Q: What does TPSS give for ScNbO4 [P-4m2] (on the lattice of YNbO4) (remark: doubtful)?
A: The electron effective mass is 0.65 mₑ.

Task: estimate the MACE-MPA-0 (machine-learned potential) result for PtSnMoTe6 [P3m1] (remark: doubtful: it includes the strain energy of another functional's geometry).
Answer: E_form -0.14 eV atom⁻¹

Q: What does GFN1-xTB (tight binding) give for In3Ga2BP6 [P3m1]?
A: The lowest zone-centre optic mode frequency (negative when imaginary) is 26.70 cm-1.

Task: estimate the HSE06 result for Pb₅TaSb₃O₁₅ [P3m1, No. 156].
Answer: calculated bandgap 2.27 eV

Q: What does PBEsol give for W₂GeSn₃ [Cm, No. 8]?
A: The atomic volume is 18.2 Å^3/atom.

Task: estimate the r2SCAN result for LiBi₄Sb₃O₁₄ [C2/c, No. 15].
Answer: atomic volume 13.4 Å^3/atom

Task: estimate the PET-OMat-S (machine-learned potential) result for the strontium tin telluride SrSn₅Te₆ [C2/m, No. 12].
Answer: lowest zone-centre optic mode frequency (negative when imaginary) -34.63 cm-1

Task: estimate the r2SCAN result for B2 PdAl [Pm3̄m, No. 221] (-1% [111] uniaxial strain).
Answer: lattice constant a 3.047 Å, mass per unit volume 7.833 g/cm3, average distance from each atom to its closest neighbor 2.616 Å, shortest Al–neighbor distance in the first coordination shell 2.616 Å, first-shell Al bond distance (max.) 2.646 Å and ⟨ε⊥⟩ 0.260 %
As measured, unstrained PdAl (CsCl type, Pm-3m) has a = 3.036 Å (high-temperature form). As measured, unstrained PdAl (cubic, Pm-3m) has a density of 7.812 g/cm³ (phase stable above 1128 K, X-ray).

Q: What does HSE06 give for the ruthenium palladium nickel silicide RuPd₃Ni₂Si₃ [Amm2, No. 38] (remark: without LO-TO splitting)?
A: The maximum zone-center phonon frequency (no LO-TO splitting) is 402 cm-1.

Task: estimate the r2SCAN+rVV10 result for the platinum tantalum fluoride PtTaF₆ [C2/m, No. 12] (biaxial ε∥ = -1.2%, (100) plane).
Answer: average DOS within approximately ±0.2 eV of the Fermi level 0.487 states/eV per atom

Q: What does WC give for the strontium scandium silver telluride SrScAgTe₃ [P2₁/m, No. 11]?
A: The atomic volume is 28.6 Å^3/atom.

Task: estimate the PET-MAD-S 1.6 (machine-learned potential) result for BeCu2ZrS4 [P1].
Answer: polycrystalline shear wave velocity 2.925 km s⁻¹ and Debye temperature (elastic) 374.5 K

Q: What does rSCAN give for intermetallic Ti₂ZnGa [P4/mmm, No. 123]?
A: The atomic volume is 15.3 Å^3/atom.

Q: What does PBEsol give for Na2AuGaF6 [C2/m] (on the lattice of Ag2AuGaF6)?
A: The electron effective mass is 0.81 mₑ.

Task: estimate the PBEsol result for Bi₂Si₃O₉ [P6₃/m, No. 176] (at 6 GPa).
Answer: atomic volume 12.7 Å^3/atom

Task: estimate the r2SCAN+rVV10 result for Ag₂Sb₂MnSe₆ [C2, No. 5] (C2 configuration, 44% heteroatomic pairs) (remark: doubtful: it includes the strain energy of another functional's geometry).
Answer: energy difference ΔE with respect to the C2/m ordered configuration 6.504 meV atom⁻¹